First-principles data

We ran transition-state theory on HSE06-D3(BJ)//r²SCAN+rVV10 on the reaction SiH4(g) + Cl* → H* + SiH3Cl(g) (exchange with a surface group; the two bonds swap partners) at a surface Ge atom next to Si on chlorine-covered silicon (001) 2×1 surface (2.36 nm² supercell) (remark: not checked against measurements; other bonds change too) and found that its log10 of the gas-surface reaction rate in s⁻¹ per free site at a reactant gas pressure of 1 Torr and 400 °C is -6.3, its log10 of the gas-surface reaction rate in s⁻¹ per free site at a reactant gas pressure of 1 Torr and 600 °C is -4.2, its log10 of the gas-surface reaction rate in s⁻¹ per free site at a reactant gas pressure of 1 Torr and 800 °C is -2.8 and its log10 of the gas-surface reaction rate in s⁻¹ per free site at a reactant gas pressure of 1 Torr and 1000 °C is -1.8.

When the ligand transfer F* + Zn(CH3)2 → CH3* + ZnF(CH3), which hands CH3 to a top Si atom (originally bonded to 3 O and 1 F) on α-cristobalite SiO$_{2}$(101), θ(F) = 4.9 nm⁻² (1.63 nm² supercell) is calculated with transition-state theory on ωB97M-V//r²SCAN+rVV10 (remark: r2SCAN+rVV10 missed its lab check on barriers), the log10 of the rate of passing over the activation barrier in s⁻¹ per available site, gas reactant at 1 Torr, 150 °C is -10.7, the log10 of the rate of passing over the activation barrier in s⁻¹ per available site, gas reactant at 1 Torr, 250 °C is -8.5, the log10 of the rate of passing over the activation barrier in s⁻¹ per available site, gas reactant at 1 Torr, 350 °C is -6.9, the log10 k (k in s⁻¹) at 150 °C, starting from the adsorbed state is -3.5, the log10 k (k in s⁻¹) at 250 °C, starting from the adsorbed state is -0.7 and the log10 k (k in s⁻¹) at 350 °C, starting from the adsorbed state is 1.3.

We ran transition-state theory on r²SCAN+rVV10 on the etch step SF6(g) → 3 F (each on 1 W) + SF3 (near the surface, with no covalent bond to it), where the SF3 is held as a cation (SF6 breaking its S-F bond) on pristine W(110) surface (1.13 nm² supercell) (remark: not checked against measurements) and found that its log10 of the rate of passing over the activation barrier in s⁻¹ per available site, gas reactant at 1 Torr, 250 °C is 4.4, its log10 of the rate of passing over the activation barrier in s⁻¹ per available site, gas reactant at 1 Torr, 600 °C is 4.2, its log10 k (k in s⁻¹) at 25 °C, starting from the adsorbed state is 11.4 and its log10 k (k in s⁻¹) at 250 °C, starting from the adsorbed state is 12.1.

We ran transition-state theory on HSE06-D3(BJ)//r²SCAN+rVV10 on the ligand transfer F* + B(CH3)3 → CH3* + BF(CH3)2, which hands CH3 to a top Hf atom (originally bonded to 5 F and 3 O) on fluorinated m-HfO$_{2}$(-111), F areal density 18.3 × 10¹⁴ cm⁻² (1.31 nm² supercell) (remark: r2SCAN+rVV10 missed its lab check on barriers; the starting site has a lower form; the surface is metastable, as it has a lower form) and found that its log10 of the rate of passing over the activation barrier in s⁻¹ per available site, gas reactant at 1 Torr, 150 °C is -11.9, its log10 of the rate of passing over the activation barrier in s⁻¹ per available site, gas reactant at 1 Torr, 250 °C is -9.7, its log10 of the rate of passing over the activation barrier in s⁻¹ per available site, gas reactant at 1 Torr, 350 °C is -8.2, its log10 k (k in s⁻¹) at 150 °C, starting from the adsorbed state is -5.2, its log10 k (k in s⁻¹) at 250 °C, starting from the adsorbed state is -2.2 and its log10 k (k in s⁻¹) at 350 °C, starting from the adsorbed state is -0.1.